DFT results

Task: estimate the r2SCAN with semicore states result for the 54 In atoms in amorphous In-Ga oxide (In:Ga = 3:1) (defect-free, quenched sample 6) (remark: such values missed their lab check, which had only other elements; a learned potential made the glass).
Answer: mean size of the quadrupole coupling C_Q of ¹¹⁵In (over all) 220 MHz, mean size of the quadrupole coupling C_Q of ¹¹⁵In (over the 25 bonded to 5 O) 258 MHz and mean size of the quadrupole coupling C_Q of ¹¹⁵In (over the 27 bonded to 6 O) 180 MHz

Task: estimate the LAK on r2SCAN geometries result for the 24 In atoms in a-InGaZnO (In:Ga:Zn = 2:3:1) (undefected host, quenched structure no. 3) (remark: such values missed their lab check, which had only other elements; a learned potential made the glass).
Answer: mean size of the quadrupole coupling C_Q of ¹¹⁵In (over all) 203 MHz, mean size of the quadrupole coupling C_Q of ¹¹⁵In (over the 3 bonded to 5 O) 293 MHz and mean size of the quadrupole coupling C_Q of ¹¹⁵In (over the 19 bonded to 6 O) 178 MHz

Q: What does LAK on r2SCAN geometries give for the 36 In atoms in non-crystalline In-Zn oxide of metal composition In:Zn = 1:1 (undefected host, quenched structure no. 7) (remark: such values missed their lab check, which had only other elements; a learned potential made the glass)?
A: The mean size of the quadrupole coupling C_Q of ¹¹⁵In (over all) is 199 MHz, the mean size of the quadrupole coupling C_Q of ¹¹⁵In (over the 21 bonded to 5 O) is 201 MHz and the mean size of the quadrupole coupling C_Q of ¹¹⁵In (over the 13 bonded to 6 O) is 195 MHz.